DFT results

HSE run on Ta5Mo (Cmmm) finished: calculated VBM–CBM gap = 0.00 eV
HSE run on Ba2SnTe3 (C2/c), -1.5% biaxial strain in the (001) plane finished: calculated VBM–CBM gap = 2.18 eV
LDA run on PdHf2Cr (#225) finished: calculated VBM–CBM gap = 0.00 eV
r²SCAN run on BaLa2Ir (R-3m), on the lattice of BaLa2Co finished: calculated VBM–CBM gap = 0.00 eV